compound, system, method, remark, isotropic ⁶⁹Ga hyperfine coupling a [MHz], axial ⁶⁹Ga hyperfine coupling b (A∥ = a + 2b) [MHz]
α-gallium(III) nitride, "magnesium–arsenic defect pair (MgGa–AsN), charge 0, spin 1/2, about C3v symmetry, nucleus: Ga with 4 N at 1.91 to 1.96 Å, 3.7 Å from the atom with the most spin, mean of 6 alike", PBEsol on HSE06 geometries, the isotropic part lacks core polarization, -8.78, 0.29